DFT results

SrPdIrO6 [P-31c] by r2SCAN shifted to the HSE06 gap => calculated absorption onset energy minus bandgap 0.14 eV, direct absorption onset at α = 10 μm⁻¹ 2.37 eV, absorption coefficient at 589 nm from direct transitions 4.0 per μm, η_max of an ideal 0.5 μm thick solar cell (direct transitions only) 20.5 %
Hf5Ge4 [Pnma] by DFT-r2SCAN => avg. Bader charge (Hf) 1.32 e, avg. Bader charge (Ge) -1.65 e
Sc2Pt2Al [C2/c] by DFT-r2SCAN => avg. Bader charge (Sc) 1.64 e, avg. Bader charge (Pt) -2.29 e, avg. Bader charge (Al) 1.31 e
Mn2PuS4 [Cmcm] by DFT-r2SCAN => density of states at the Fermi energy including spin-orbit interaction 0.52 per eV per atom
Na3NpHf2N6 [C2/m] by r2SCAN with spin–orbit coupling => r2SCAN+SOC band gap 0.55 eV
BaCuIrO5 [P-1] by DFT-r2SCAN => volume per atom 13.1 A^3/atom
Ga3AlP4 [P-43m] by DFT-r2SCAN => V_zz(Ga) -0.015 ×10²¹ V/m², asymmetry parameter of the electric field gradient at Ga 0.00, Ga quadrupolar coupling magnitude 0.061 MHz, highest-frequency Ga NQR line 0.030 MHz, V_zz(Al) 0.00 ×10²¹ V/m², V_zz(P) -2.20 ×10²¹ V/m²
Cd2FeSbO6 [R3] by r2SCAN+U => V_zz(Fe) 2.76 ×10²¹ V/m², asymmetry parameter of the electric field gradient at Fe 0.01, V_zz(Sb) 1.72 ×10²¹ V/m², asymmetry parameter of the electric field gradient at Sb 0.00, Sb quadrupolar coupling magnitude 22.6 MHz, highest-frequency Sb NQR line 6.78 MHz
K2BaNb2O7 [I4/mmm] by DFT-r2SCAN => band gap pressure coefficient 9.0 meV/GPa, calculated dE_g/d ln V -0.89 eV, calculated change in the smallest direct energy gap per unit volumetric strain -0.77 eV, bulk modulus −V(∂P/∂V) 98.7 GPa
Zr4AuN2 [Cmcm] by DFT-r2SCAN => interband imaginary permittivity ε″ at 3 eV 11, interband imaginary permittivity ε″ at 5 eV 7.9
Ca2La3Mg2 [Cmmm] by DFT-r2SCAN => La 5d orbital occupancy per atom 2.5, centroid of the occupied La 5d PDOS (E_F = 0) -0.87 eV, La 4f orbital occupancy per atom 0.1, centroid of the occupied La 4f PDOS (E_F = 0) -0.51 eV
Mg2Ni3Al9 [C2/c] by DFT-r2SCAN => Ni 3d orbital occupancy per atom 8.9, centroid of the occupied Ni 3d PDOS (E_F = 0) -2.74 eV, Al 3p orbital occupancy per atom 2.4, centroid of the occupied Al 3p PDOS (E_F = 0) -4.11 eV
Tl2BaThSe4 [P2/m] by r2SCAN+rVV10 => volume per atom 33.0 A^3/atom
MgNbVO6 [P42nm] by DFT-r2SCAN => electron effective mass 2.60 m₀
skutterudite Co2Ge3S3 by DFT-r2SCAN => bulk-to-shear modulus ratio 1.30, longitudinal sound velocity 6.56 km s⁻¹, transverse acoustic velocity 4.04 km s⁻¹, v_m 4.46 km s⁻¹, θ_D 527 K, minimum lattice thermal conductivity 1.3 W/m-K
Ag6Br5Cl [P3m1] by r2SCAN+rVV10 => electron effective mass 0.30 m₀
YNi(SO4)(OH)3 [Pnma] by r2SCAN+U => V_zz(S) -1.02 ×10²¹ V/m², asymmetry parameter of the electric field gradient at S 0.41, S quadrupolar coupling magnitude 1.71 MHz, highest-frequency S NQR line 0.882 MHz
ScZrAs2 [I41/amd] by DFT-r2SCAN => average volume of scandium atoms by Bader partitioning 11.0 Å³, average volume of zirconium atoms by Bader partitioning 14.5 Å³, average volume of arsenic atoms by Bader partitioning 27.9 Å³
MgCoB [P4/nmm] by DFT-r2SCAN => volume per atom 11.5 A^3/atom
Pd3PtAu12 [P4/mmm] by DFT-r2SCAN => interband imaginary permittivity ε″ at 3 eV 12, interband imaginary permittivity ε″ at 5 eV 5.2
C4H11NO4 [Pca21] by r2SCAN+rVV10 => V_zz(N) -2.80 ×10²¹ V/m², asymmetry parameter of the electric field gradient at N 0.14, N quadrupolar coupling magnitude 1.38 MHz, highest-frequency N NQR line 1.09 MHz
Y6Mg23Sb [Fm-3m] by DFT-r2SCAN => density of states at the Fermi level 0.62 per eV per atom
C16H15NO5 [P21] by r2SCAN+rVV10 => ΔE_f -0.23 eV atom⁻¹
TiOs3Be8 [P3m1] by DFT-r2SCAN => real relative permittivity (n² − k²) at 633 nm 5.2, ε″(633 nm) 25